First-principles data

Compound  System  Theory  Remark  Result
amorphous In-Zn oxide (In:Zn = 2:1)  O atom (bonded to 3 In and 1 Zn at 2.11 to 2.47 Å), defect-free, quenched sample 8  LAK on r2SCAN geometries  such values missed their lab check; a learned potential made the glass  C_Q(¹⁷O) 2.40 MHz
amorphous mixed oxide of indium, gallium and zinc in the atomic proportions 1:2:1  O atom (bonded to 3 Ga at 1.84 to 1.91 Å), undefected host, quenched structure no. 5  LAK on r2SCAN geometries  such values missed their lab check; a learned potential made the glass  C_Q(¹⁷O) 3.94 MHz
a-Ga-Zn-O (cation ratio Ga:Zn = 2:1)  O atom (of a hydroxyl; neighbours Zn at 2.03 Å (which has 4 O), Ga at 2.09 Å (5 O), Zn at 2.09 Å (4 O); H at 0.973 Å; 0.97 Å from the defect) at interstitial H (charge +1; as a hydroxyl; nearest metals Ga at 2.3 Å, Zn at 2.5 Å, Zn at 2.5 Å, Ga at 2.9 Å and Ga at 3.1 Å)  r2SCAN  such values missed their lab check; a learned potential made the glass  C_Q(¹⁷O) -5.13 MHz; η$_Q$ 0.52
a-Ga-Zn-O (cation ratio Ga:Zn = 1:5)  O atom (bonded to 1 Ga and 2 Zn; 2.86 Å from the defect) at interstitial H (charge -1; as H on metal; nearest metals Zn at 1.7 Å, Zn at 1.7 Å, Ga at 2.9 Å, Zn at 3.2 Å and Zn at 3.2 Å)  HSE06 on r2SCAN geometries  such values missed their lab check; a learned potential made the glass; usually not the lowest form at this charge  C_Q(¹⁷O) 4.80 MHz
a-In-Ga-O (cation ratio In:Ga = 2:1)  O atom (bonded to 2 In and 2 Ga at 1.85 to 2.29 Å), undefected host, quenched structure no. 4  LAK on r2SCAN geometries  such values missed their lab check; a learned potential made the glass  C_Q(¹⁷O) -2.29 MHz
a-InGaZnO$_4$ obtained at a quenching rate of 3 K ps⁻¹  O atom (bonded to 3 Ga; 2.69 Å from the defect) at an O vacancy with one H 3.4 Å away (charge -1; as H on metal; the missing O was bonded to 2 Ga and 2 Zn; the metals nearest to the vacant site are Zn at 1.3 Å, Zn at 1.6 Å, Ga at 2.3 Å, In at 2.8 Å and Ga at 3.2 Å)  HSE06 on r2SCAN geometries  such values missed their lab check; a learned potential made the glass; it may ionize in a larger cell; metals trap two of the electrons, and in HSE06 such forms are almost never as stable as charge +1  C_Q(¹⁷O) 6.11 MHz
amorphous mixed oxide of indium, gallium and zinc in the atomic proportions 3:1:1  O atom (bonded to 3 In and 1 Zn at 1.97 to 2.34 Å), undefected host, quenched structure no. 6  r2SCAN with semicore states  such values missed their lab check; a learned potential made the glass  C_Q(¹⁷O) -1.39 MHz
amorphous mixed oxide of indium, gallium and zinc in the atomic proportions 2:1:3  O atom (bonded to 4 In and 1 Zn at 2.10 to 2.53 Å), undefected host, quenched structure no. 7  LAK on r2SCAN geometries  such values missed their lab check; a learned potential made the glass  C_Q(¹⁷O) -0.69 MHz
a-In-Ga-O (cation ratio In:Ga = 1:2)  O atom (bonded to 2 In and 2 Ga at 1.93 to 2.32 Å) (the higher in coupling of 2 such), undefected host, quenched structure no. 4  r2SCAN with semicore states  such values missed their lab check; a learned potential made the glass  C_Q(¹⁷O) 2.45 MHz
amorphous mixed oxide of indium, gallium and zinc in the atomic proportions 5:1:6  O atom (bonded to 1 In and 3 Zn; to 2 In and 2 Zn without the defect; 3.14 Å from the defect) at an O vacancy with one H 2.5 Å away (charge -1; as H on metal; the missing O was bonded to 2 In and 2 Zn; the metals nearest to the vacant site are In at 1.6 Å, In at 1.9 Å, In at 2.5 Å, Zn at 2.5 Å and Zn at 2.8 Å)  LAK on r2SCAN geometries  such values missed their lab check; a learned potential made the glass; it may ionize in a larger cell; metals trap two of the electrons, and in HSE06 such forms are almost never as stable as charge +1; includes a lasting rearrangement of the glass  C_Q(¹⁷O) -1.59 MHz
a-In-Zn-O (cation ratio In:Zn = 5:1)  O atom (bonded to 3 In at 2.05 to 2.20 Å), undefected host, quenched structure no. 5  r2SCAN with semicore states  such values missed their lab check; a learned potential made the glass  C_Q(¹⁷O) 4.74 MHz
a-Ga-Zn-O (cation ratio Ga:Zn = 5:1)  O atom (bonded to 3 Ga; 2.67 Å from the defect) at an O vacancy holding one H (charge -1; as H on metal; the missing O was bonded to 3 Ga; nearest metals Ga at 1.5 Å, Ga at 1.5 Å, Ga at 1.8 Å, Ga at 3.3 Å and Ga at 3.5 Å)  r2SCAN  such values missed their lab check; a learned potential made the glass; metals trap two of the electrons  C_Q(¹⁷O) 6.43 MHz; η$_Q$ 0.49
amorphous In-Ga-Zn oxide (In:Ga:Zn = 1:3:6)  O atom (bonded to 1 Ga and 2 Zn; 3.12 Å from the defect) at an O vacancy holding one H (charge +1; as H on metal; the missing O was bonded to 1 Ga and 3 Zn; nearest metals Zn at 1.7 Å, Zn at 2.1 Å, Ga at 2.7 Å, Zn at 2.7 Å and Ga at 3.5 Å)  HSE06 on r2SCAN geometries  such values missed their lab check; a learned potential made the glass  C_Q(¹⁷O) 3.69 MHz
amorphous mixed oxide of indium, gallium and zinc in the atomic proportions 2:3:1  O atom (bonded to 1 In, 1 Ga and 1 Zn; 2.71 Å from the defect) at interstitial H (charge -1; as H on metal; nearest metals In at 1.9 Å, In at 2.0 Å, Ga at 2.7 Å, In at 3.1 Å and Zn at 3.2 Å)  HSE06 on r2SCAN geometries  such values missed their lab check; a learned potential made the glass; usually not the lowest form at this charge; includes a lasting rearrangement of the glass  C_Q(¹⁷O) 5.41 MHz
a-In-Zn-O (cation ratio In:Zn = 1:1)  O atom (bonded to 3 In and 1 Zn; 3.99 Å from the defect) at interstitial H (charge +1; as a hydroxyl; nearest metals Zn at 2.5 Å, In at 2.6 Å, In at 2.6 Å, In at 2.7 Å and In at 3.1 Å)  LAK on r2SCAN geometries  such values missed their lab check; a learned potential made the glass; includes a lasting rearrangement of the glass  C_Q(¹⁷O) 2.08 MHz
a-In-Ga-O (cation ratio In:Ga = 1:5)  O atom (bonded to 1 In and 2 Ga at 1.83 to 2.14 Å) (the higher in coupling of 2 such), undefected host, quenched structure no. 5  LAK on r2SCAN geometries  such values missed their lab check; a learned potential made the glass  C_Q(¹⁷O) 4.86 MHz
a-Ga-Zn-O (cation ratio Ga:Zn = 1:1)  O atom (bonded to 2 Ga and 2 Zn; 2.96 Å from the defect) at an O vacancy holding one H (charge +1; as H on metal; the missing O was bonded to 2 Ga and 1 Zn; nearest metals Ga at 1.8 Å, Zn at 2.0 Å, Ga at 3.1 Å, Ga at 3.5 Å and Zn at 3.6 Å)  r2SCAN  such values missed their lab check; a learned potential made the glass  C_Q(¹⁷O) -4.01 MHz; η$_Q$ 0.26
amorphous In-Ga-Zn oxide (In:Ga:Zn = 10:1:1)  O atom (bonded to 2 In and 1 Ga; 2.96 Å from the defect) at an O vacancy holding two H (charge 0; as two H on metals; the missing O was bonded to 2 In and 1 Ga; nearest metals In at 1.8 Å, In at 2.1 Å, Ga at 2.9 Å, In at 3.2 Å and In at 3.5 Å)  r2SCAN  such values missed their lab check; a learned potential made the glass  C_Q(¹⁷O) 5.29 MHz; η$_Q$ 0.35
amorphous mixed oxide of indium, gallium and zinc in the atomic proportions 1:1:2  O atom (bonded to 1 In and 2 Zn; 3.09 Å from the defect) at an O vacancy holding one H (charge -1; as H on metal; the missing O was bonded to 1 In, 1 Ga and 2 Zn; nearest metals In at 2.0 Å, Zn at 2.0 Å, Zn at 2.1 Å, Ga at 2.2 Å and Zn at 3.4 Å)  r2SCAN  such values missed their lab check; a learned potential made the glass; metals trap two of the electrons, and in HSE06 such forms are almost never as stable as charge +1  C_Q(¹⁷O) 3.65 MHz; η$_Q$ 0.36
amorphous In-Ga-Zn oxide (In:Ga:Zn = 3:1:2)  O atom (bonded to 3 Ga; 3.58 Å from the defect) at an O vacancy with one H 4.0 Å away (charge -1; as H on metal; the missing O was bonded to 2 In and 2 Zn; the metals nearest to the vacant site are In at 1.3 Å, In at 1.7 Å, In at 2.8 Å, Zn at 3.8 Å and Ga at 3.8 Å)  LAK on r2SCAN geometries  such values missed their lab check; a learned potential made the glass; metals trap two of the electrons, and in HSE06 such forms are almost never as stable as charge +1  C_Q(¹⁷O) 5.53 MHz
a-Ga-Zn-O (cation ratio Ga:Zn = 1:2)  O atom (bonded to 1 Ga and 2 Zn; 3.19 Å from the defect) at an O vacancy holding one H (charge +1; as H on metal; the missing O was bonded to 1 Ga and 2 Zn; nearest metals Ga at 1.7 Å, Zn at 2.0 Å, Zn at 2.1 Å, Ga at 3.0 Å and Zn at 3.4 Å)  LAK on r2SCAN geometries  such values missed their lab check; a learned potential made the glass  C_Q(¹⁷O) -3.27 MHz
amorphous In$_2$O$_3$  O atom (bonded to 4 In at 2.10 to 2.35 Å), undefected host, quenched structure no. 7  LAK on r2SCAN geometries  such values missed their lab check; a learned potential made the glass  C_Q(¹⁷O) 1.87 MHz
a-In-Ga-O (cation ratio In:Ga = 3:1)  O atom (bonded to 3 In and 1 Ga; to 2 In and 1 Ga without the defect; 3.54 Å from the defect) at interstitial H (charge +1; as a hydroxyl; nearest metals Ga at 2.5 Å, In at 2.5 Å, Ga at 2.7 Å, In at 2.7 Å and Ga at 3.0 Å)  HSE06 on r2SCAN geometries  such values missed their lab check; a learned potential made the glass; includes a lasting rearrangement of the glass; the sign means little, as η is near 1  C_Q(¹⁷O) -3.15 MHz
a-In-Ga-O (cation ratio In:Ga = 1:1)  O atom (bonded to 1 In and 2 Ga; 3.42 Å from the defect) at interstitial H (charge +1; as a hydroxyl; nearest metals Ga at 2.3 Å, Ga at 2.4 Å, Ga at 2.7 Å, Ga at 2.8 Å and In at 2.9 Å)  r2SCAN  such values missed their lab check; a learned potential made the glass  C_Q(¹⁷O) 4.64 MHz; η$_Q$ 0.32
amorphous mixed oxide of indium, gallium and zinc in the atomic proportions 2:1:1  O atom (bonded to 3 In and 1 Ga; 2.60 Å from the defect) at an O vacancy holding two H (charge 0; as two H on metals; the missing O was bonded to 1 In, 2 Ga and 1 Zn; nearest metals Ga at 1.7 Å, Zn at 1.8 Å, In at 2.2 Å, Ga at 3.1 Å and In at 3.7 Å)  HSE06 on r2SCAN geometries  such values missed their lab check; a learned potential made the glass; the sign means little, as η is near 1  C_Q(¹⁷O) 1.73 MHz
amorphous In-Ga-Zn oxide (In:Ga:Zn = 5:1:3)  O atom (neighbours Zn at 1.96 Å (which has 3 O), Zn at 2.05 Å (5 O), In at 2.13 Å (6 O), In at 2.28 Å (5 O); 2.53 Å from the defect) at an O vacancy with one H 3.0 Å away (charge -1; as H on metal; the missing O was bonded to 1 Ga and 2 Zn; the metals nearest to the vacant site are Ga at 1.6 Å, Zn at 1.7 Å, Zn at 2.0 Å, Zn at 3.0 Å and Zn at 3.2 Å)  LAK on r2SCAN geometries  such values missed their lab check; a learned potential made the glass; it may ionize in a larger cell; metals trap two of the electrons, and in HSE06 such forms are almost never as stable as charge +1  C_Q(¹⁷O) 1.63 MHz; η$_Q$ 0.74
amorphous In-Zn oxide (In:Zn = 1:5)  O atom (bonded to 2 In and 2 Zn; 3.70 Å from the defect) at an O vacancy (charge +2; the missing O was bonded to 2 In and 2 Zn; nearest metals Zn at 2.3 Å, Zn at 2.4 Å, In at 2.4 Å, In at 2.7 Å and Zn at 2.9 Å)  r2SCAN  such values missed their lab check; a learned potential made the glass  C_Q(¹⁷O) 2.45 MHz; η$_Q$ 0.68
amorphous Ga$_2$O$_3$  O atom (bonded to 3 Ga; 3.68 Å from the defect) at interstitial H (charge -1; as a hydroxyl; nearest metals Ga at 2.5 Å, Ga at 2.6 Å, Ga at 2.9 Å, Ga at 3.2 Å and Ga at 3.2 Å)  LAK on r2SCAN geometries  such values missed their lab check; a learned potential made the glass; it may ionize in a larger cell; metals trap two of the electrons  C_Q(¹⁷O) 6.10 MHz
amorphous In-Ga-Zn oxide (In:Ga:Zn = 3:2:1)  O atom (bonded to 3 In; 2.92 Å from the defect) at an O vacancy holding one H (charge +1; as H on metal; the missing O was bonded to 4 In; nearest metals In at 2.0 Å, In at 2.2 Å, In at 2.2 Å, In at 2.3 Å and Ga at 3.3 Å)  LAK on r2SCAN geometries  such values missed their lab check; a learned potential made the glass; the sign means little, as η is near 1  C_Q(¹⁷O) 4.90 MHz
amorphous mixed oxide of indium, gallium and zinc in the atomic proportions 1:4:1  O atom (bonded to 1 Ga and 2 Zn; 3.94 Å from the defect) at an O vacancy holding one H (charge +1; as H on metal; the missing O was bonded to 2 Ga and 1 Zn; nearest metals Ga at 1.9 Å, Ga at 1.9 Å, Zn at 2.3 Å, Zn at 3.6 Å and Zn at 3.7 Å)  LAK on r2SCAN geometries  such values missed their lab check; a learned potential made the glass  C_Q(¹⁷O) 2.86 MHz
amorphous mixed oxide of indium, gallium and zinc in the atomic proportions 1:3:2  O atom (bonded to 2 Ga and 1 Zn; 4.00 Å from the defect) at an O vacancy with one H 2.6 Å away (charge -1; as H on metal; the missing O was bonded to 1 Ga and 3 Zn; the metals nearest to the vacant site are Ga at 1.5 Å, Zn at 1.7 Å, Zn at 1.8 Å, Zn at 3.0 Å and Ga at 3.3 Å)  HSE06 on r2SCAN geometries  such values missed their lab check; a learned potential made the glass; metals trap two of the electrons, and in HSE06 such forms are almost never as stable as charge +1  C_Q(¹⁷O) 6.01 MHz